DFT results

HSE run on 3C-SiC (space group F-43m, No. 216), Mg_C center, charge +1, 1 unpaired electron, Mg relaxed off the site, like an interstitial beside a vacancy (remark: rough, as its electronic state depends on the k-points) finished: on-site force constant of Mg (softest direction) = 11.4 eV/Å², on-site force constant of Mg (intermediate direction) = 19.9 eV/Å², on-site force constant of Mg (stiffest direction) = 21.4 eV/Å²
HSE06//r²SCAN+rVV10 run on initially bare rutile GeO2(110), after adsorbing 5.6 HF per nm², 1.07 nm² cell (remark: sensitive to the slab's thickness) finished: shift of the vacuum level from the unmodified surface (against the potential deep in the slab) = -0.18 eV
transition-state theory on r²SCAN+rVV10 with PBEsol's prefactor run on single W adatom on 3% biaxially tensile-strained Pt(111) (remark: not checked against measurements; the adatom is metastable, as it's lower once it enters or rearranges the surface; the slab's magnetism may be an artefact) finished: rate per path of hopping in the easiest direction (25 °C) = 200 s⁻¹, rate per path of hopping in the easiest direction (100 °C) = 24000 s⁻¹, rate per path of hopping in the easiest direction (250 °C) = 5.5e+06 s⁻¹, rate per path of hopping in the easiest direction (400 °C) = 1.1e+08 s⁻¹
GGA-PBEsol run on single Ni atom adsorbed at an A-type, square-microfaceted step of Rh(111) finished: distance to the nearest Rh atom (at the step's foot) = 2.41 Å, Bader charge (at the step's foot) = 0.16 e, magnitude of its Hirshfeld spin moment (at the step's foot) = 0.24 μB
transition-state theory on RPBE with r²SCAN+rVV10's prefactor run on isolated Hf adatom on Ag(100) (remark: the same calculation in r2SCAN+rVV10 missed its lab check on barriers) finished: rate per path of hopping in the easiest direction (25 °C) = 32 s⁻¹, rate per path of hopping in the easiest direction (100 °C) = 4700 s⁻¹, rate per path of hopping in the easiest direction (250 °C) = 1.4e+06 s⁻¹, rate per path of hopping in the easiest direction (400 °C) = 3.3e+07 s⁻¹
harmonic transition-state theory on rev-vdW-DF2 run on the reaction Al(C2H5)(Cp)* → Al(C2H5)* + (Cp)* on Al-terminated Ni2Al3(10-11) (remark: this method missed its lab check on barriers; an adsorbate's ring lies on the surface, and has nearly left its metal; the saddle has no imaginary mode on a rigid slab) finished: log10 of the forward rate constant in s⁻¹ (200 °C) = 12.4, log10 of the forward rate constant in s⁻¹ (300 °C) = 12.4, log10 of the forward rate constant in s⁻¹ (400 °C) = 12.5
DD-PBE0 run on H interstitial in an amorphous In-Mg mixed oxide (In:Mg = 5:1 by moles of metal), 145-atom sample no. 6 (remark: a learned potential made the glass; the activation energy is too high, to judge by measurements on In-Ga-Zn oxides) finished: long-range migration barrier from the deepest site (charge +1) = 1.53 eV
HSE run on Zn_Hf near the a-HfO2/a-InGaZnO4 interface, 2.6 Å into the amorphous HfO2 from interface 2, at a site bonded to 6 O (remark: one site in one model; the glass itself may hold the carrier; includes a wider rearrangement of the stack; involves a charge at which the stack's own anions bond to each other; not converged with the cell's size; this method missed its lab check) finished: transition level above valence band of amorphous InGaZnO4 (+2/+1) = 0.52 eV, transition level below conduction band of amorphous InGaZnO4 (+2/+1) = 2.10 eV, transition level above valence band of amorphous HfO2 (+2/+1) = 0.06 eV, transition level below conduction band of amorphous HfO2 (+2/+1) = 5.49 eV